Q: What does DFT-r2SCAN give for a (010)-oriented monoclinic InO4Pa surface (space group P2/c, monoclinic)?
A: The γ_surf is 1.09 J/m².

Q: What does DFT-r2SCAN give for a (10-3)-oriented monoclinic O5Ti3 surface (space group C2/m, monoclinic)?
A: The work function φ is 3.44 eV.